r²SCAN gives Ag₃PO₄ [Pmn2₁] a max. thickness-shear k² of 21.4 %, a maximum e31,f of 0.97 C/m2 and a maximum piezoelectric energy-harvesting figure of merit (FOM) of 9.8 GPa. r²SCAN predicts that titanite (CaTiSiO₅) [C2/c] (at 300 K) has a κL ∥ a (within one 100 nm grain) of 3.0 W/m·K, a phonon thermal conductivity in the b direction inside one 100 nm grain of 2.5 W/m·K and a c-axis lattice thermal conductivity of a single 100 nm grain of 3.2 W/m·K.